At the GGA-PBEsol level, Pt7Ni4 [P-1] (-2% biaxial strain in the (010) plane) shows a volume per atom of 13.3 Å3/atom.
According to M11-L, cubic BrI [F-43m] has a near-Fermi-level density of states (DOS, window half-width ≈ 0.2 eV) of 2.967 states/eV per atom and a ⟨vF⟩ of 1.755 10⁵ m/s.
According to GW (G0W0@r²SCAN), tetragonal WSrO4 [I4_1/amd] has a calculated energy gap of 7.30 eV.
According to HSE06+D3(BJ), HgO [F-43m] has a calculated energy gap of 0.00 eV. Measurements on HgO (Pnma) find a band gap of 2.2 eV.